Calculated properties

- amorphous indium gallium zinc oxide with an atomic ratio of In:Ga:Zn = 4:2:3, O atom (bonded to 1 Ga and 3 Zn; 3.21 Å from the defect) at interstitial H (charge -1; as H on metal; nearest metals In at 1.9 Å, Ga at 2.0 Å, Ga at 2.1 Å, Ga at 2.8 Å and Zn at 3.4 Å): DFT (r2SCAN) (remark: not checked against measurements; a learned potential made the glass; usually not the lowest form at this charge; without the cell's charged background, about 0.2 eV higher per unit of positive charge; with the core hole its sign may differ) initial-state O 1s core-level binding energy shift relative to the O average in the defect-free film 0.48 eV, initial-state O 1s core-level shift (CLS) from the same atom's binding energy in the pristine structure 0.01 eV